Calculated properties

gas-phase dissociation Hf(MeCp)2(OMe)⁻ → Hf(MeCp)(OMe) + MeCp⁻ by ωB97M-V//ωB97X-D3(BJ) (remark: not checked against measurements; spin-contaminated; more diffuse functions might bind the anion more) -> dissociation energy at 0 K 2.73 eV
dissociation of MoOBr⁻ into MoBr and O⁻ in the gas phase by ωB97M-V//ωB97X-D3(BJ) (remark: not checked against measurements; unsure, as CCSD(T) disagrees; a ground state's spin is unsure) -> dissociation energy at 0 K 6.08 eV
AsO2⁻ + I dissociation channel of isolated AsO2I⁻ by ωB97M-V//ωB97X-D3(BJ) (remark: not checked against measurements) -> dissociation energy at 0 K 0.95 eV
dissociation of CFI2⁻ into CI2 and F⁻ in the gas phase by ωB97M-V//ωB97X-D3(BJ) (remark: not checked against measurements) -> dissociation energy at 0 K 3.51 eV
gas-phase cleavage of the parent ion SiO(OH)2⁺ into the fragment ion Si(OH)2⁺ and atomic O by ωB97M-V//ωB97X-D3(BJ) (remark: not checked against measurements) -> dissociation energy at 0 K 4.39 eV
InBr⁻ + H dissociation channel of isolated InHBr⁻ by ωB97M-V//ωB97X-D3(BJ) (remark: not checked against measurements) -> dissociation energy at 0 K 2.55 eV
gas-phase dissociation ZrMeF3⁺ → ZrF3⁺ + CH3 by ωB97M-V//ωB97X-D3(BJ) (remark: not checked against measurements) -> dissociation energy at 0 K 1.29 eV
Si(O)H2⁺(g) → Si(O)H⁺(g, rearranged) + H(g) by ωB97M-V//ωB97X-D3(BJ) (remark: not checked against measurements; the ion is at best metastable) -> dissociation energy at 0 K -0.93 eV